First-principles data

| compound | space group | functional | remark | average DOS within approximately ±0.2 eV of the Fermi level [states/eV per atom] | mean Fermi velocity ⟨vF⟩ [10⁵ m/s] | spin polarization near the Fermi level [%] | max. atomic spin moment ms [μ_B] | relative energy vs. the P213 polymorph [meV per atom] |
|---|---|---|---|---|---|---|---|---|
| iron monosilicide (FeSi) | No. 225 | PBE | not the ground state | 1.455 | 2.586 | -61.61 | 1.412 | 772.6 |